First-principles data

With DD-PBE0 on HSE06 geometries, we obtain for a vacancy of Ge next to interstitial F in diamond-cubic Ge (Fd-3m) (at the measured lattice, charge -2, spin 1/2, about C1 symmetry, nucleus: Ge with 4 Ge at 2.46 to 2.54 Å, 5.61 Å from the atom with the most spin) (remark: probably depends on the cell's size; sensitive to the k-mesh; the isotropic part lacks core polarization) an isotropic component of the germanium-73 hyperfine tensor of -26.2 MHz and a ⁷³Ge axial hyperfine parameter b (defined by A∥ = a + 2b) of -2.70 MHz.
With DD-PBE0 on HSE06 geometries, we obtain for a silicon vacancy neighboring a substitutional germanium atom in c-Si (charge +1, spin 1/2, about Cs symmetry, nucleus: Ge with 3 Si at 2.40 to 2.44 Å, part of the defect, 3.78 Å from the atom with the most spin) (remark: sensitive to the k-mesh; the isotropic part lacks core polarization) an isotropic component of the germanium-73 hyperfine tensor of -29.4 MHz and a ⁷³Ge axial hyperfine parameter b (defined by A∥ = a + 2b) of -2.43 MHz.
With HSE, we obtain for C on Si's site next to interstitial H in zinc-blende SiGe (F-43m) (an ordered alloy, charge 0, spin 1/2, about C3v symmetry, nucleus: Ge with 1 H at 2.16 Å and 3 Si at 2.35 Å, with the most spin) (remark: the isotropic part lacks core polarization) an isotropic component of the germanium-73 hyperfine tensor of -46.1 MHz and a ⁷³Ge axial hyperfine parameter b (defined by A∥ = a + 2b) of -27.2 MHz.
Calculations on a vacancy of O in α-quartz GeO2 (P3121) (charge +1, spin 1/2, about C1 symmetry, nucleus: Ge with 4 O at 1.70 to 1.92 Å, part of the defect, 4.39 Å from the atom with the most spin) with DD-PBE0 on HSE06 geometries (remark: this charge is never the stable one; the isotropic part lacks core polarization) yield an isotropic component of the germanium-73 hyperfine tensor of 0.02 MHz and a ⁷³Ge axial hyperfine parameter b (defined by A∥ = a + 2b) of -0.04 MHz.